We ran DFT (PBEsol) on red bronze KMo3O9 in C2/m and found that its calculated minimum direct band gap is 0.77 eV.

When BaLa2In2S7 in Pbam (on the r2SCAN structure) is calculated with G₀W₀@r2SCAN, the calculated minimum direct band gap is 2.64 eV.

When antifluorite dimagnesium germanide in Fm-3m, cubic (with r2SCAN cell and atomic positions) is calculated with hybrid DFT (HSE06), the calculated minimum direct band gap is 1.75 eV. Experimentally, it has a smallest direct gap of 1.64 eV.

When LaSbS2Br2 in P21/c is calculated with DFT (PBEsol), the calculated minimum direct band gap is 2.07 eV.